Q: What does r²SCAN+D3(BJ)-ATM give for Ba$_{2}$LaAsO$_{6}$ (space group #12) (remark: without LO-TO splitting)?
A: The highest Γ-point phonon frequency is 745 cm-1.

Q: What does PET-OMAD-S+D3(BJ) (machine-learned potential) give for InGa4PAs4 (space group R3m) (+1.5% biaxial strain in the (0001) plane) (remark: without LO-TO splitting)?
A: The highest Γ-point phonon frequency is 356 cm-1.